Calculated properties

- CoIBr (space group I2$_1$2$_1$2$_1$): r2SCAN+rVV10 enthalpy of formation -0.42 eV atom⁻¹
- PbF$_4$ (space group I4/mmm): r²SCAN first-step weight loss due to F$_2$ release 6.7 %
- CaZr5C3 (space group P-1): r²SCAN density 4.96 g cm⁻³, energy above the convex hull of competing phases 59 meV atom⁻¹, atomisation energy per atom 6.61 eV atom⁻¹, DOS at the Fermi level 0.39 per eV per atom
- ScS2 (space group Pnma): HSE06 computed direct gap E$_g$^dir 2.54 eV
- SrW$_4$Ge (space group Amm2): r²SCAN mean atomic volume 20.4 Å³/atom
- Re$_4$Os$_5$B (space group P-6m2): LDA enthalpy of formation -0.12 eV atom⁻¹
- Nb5MoBiSb (space group Pmm2), (201) surface: r²SCAN surface energy per unit area 2.05 J/m^2
- AgHgSiF$_7$ (space group I2$_1$2$_1$2$_1$): r²SCAN density 5.85 g cm⁻³, energy above the convex hull of competing phases 68 meV atom⁻¹, atomisation energy per atom 3.76 eV atom⁻¹
- charge-disproportionated CaFeO$_3$: HSE06 magnetic moment per atom 0.80 μ_B/atom
- Pt$_2$Cr$_3$Te$_4$ (space group P3m1): r²SCAN density 7.84 g cm⁻³, energy above the convex hull of competing phases 167 meV atom⁻¹, atomisation energy per atom 3.72 eV atom⁻¹, DOS at the Fermi level 0.26 per eV per atom
- Fe$_5$AlB$_2$ (space group I4/mcm): r²SCAN computed VBM–CBM gap 0.00 eV
- InZrN (space group R-3m): r²SCAN density 6.47 g cm⁻³, energy above the convex hull of competing phases 176 meV atom⁻¹, atomisation energy per atom 5.42 eV atom⁻¹, DOS at the Fermi level 0.32 per eV per atom
- V$_2$MoO$_6$ (space group P2$_1$/c): r2SCAN+U computed direct gap E$_g$^dir 0.11 eV
- NaLa$_2$Cu$_3$O$_6$ (space group P4/mmm): HSE06 maximum local magnetic moment 0.67 μ_B, spontaneous magnetization 0.00 T, energy advantage of parallel spin alignment over the best alternative arrangement -167 meV per magnetic atom
- Ti$_2$NbO$_5$ (space group C2): r2SCAN+U enthalpy of formation -3.01 eV atom⁻¹
- Li3YMn2Zr2N6 (space group Cm): r²SCAN enthalpy of formation -1.17 eV atom⁻¹
- SnMoN$_2$ (space group Pbca): r2SCAN+rVV10 density 7.19 g cm⁻³, energy above the convex hull of competing phases 39 meV atom⁻¹, atomisation energy per atom 5.10 eV atom⁻¹, DOS at the Fermi level 0.03 per eV per atom
- LuSbO$_4$ (space group P2/c): r²SCAN rigidity modulus 70 GPa, Young's modulus 179 GPa
- WGe$_2$ (space group I4/mmm), (1 1 0) facet: r²SCAN surface energy per unit area 1.85 J/m^2
- Ba$_2$MgIrO$_6$ (space group R-3m): HSE06 computed VBM–CBM gap 1.90 eV
- Pd3Tl (space group P63/mmc), temperature: 300: Boltzmann equation in r2SCAN mean ratio of phonon line width to phonon frequency at 300 K (DFT-BTE, r2SCAN) 4.20 %, relative coherence contribution to the lattice thermal conductivity at 300 K (BTE, r2SCAN) 13.00 %
- Zn2InCrS5 (space group Cm): r2SCAN+rVV10 mean atomic volume 19.8 Å³/atom
- YMnScS$_4$ (space group Imma): r²SCAN B$_0$ 71 GPa
- Ba$_2$Fe$_3$O$_7$ (space group Cmc2$_1$): r²SCAN density 4.01 g cm⁻³, energy above the convex hull of competing phases 150 meV atom⁻¹, atomisation energy per atom 5.23 eV atom⁻¹